## ZrW2O8, sheet
HSE06 results
lattice constant a: 5.911 Å
height between the outermost atoms: 6.921 Å